compound, case, functional, remark, result
4H-CSi, "C_i–Mg_Si, on the quasi-cubic site of Si, net spin 0 μB at charge +2 and 1 μB at charge +1, in a metastable form at charge +1", HISS, the same atoms are lower as another defect; such values missed their lab check, "relaxation energy in charge state +2, from the equilibrium geometry of charge state +1 0.68 eV; Huang-Rhys parameter for charge state +2, from the relaxed geometry of charge state +1 14; effective mode energy in charge state +2, one-dimensional +2/+1 configuration coordinate 44 meV; relaxation energy in charge state +1, from the equilibrium geometry of charge state +2 0.64 eV; Huang-Rhys parameter for charge state +1, from the relaxed geometry of charge state +2 13; effective mode energy in charge state +1, one-dimensional +2/+1 configuration coordinate 47 meV"
bare Pt(111), "band of the Mo-O stretch of O bonded to Mo (one mode per cell) at the reacting site after the step MoO2Cl2 → MoOCl2* + O*, 1.1 nm² cell", rev-vdW-DF2, not checked against measurements; the product may have lower forms, IR intensity per cell with the field normal to the surface 18 km/mol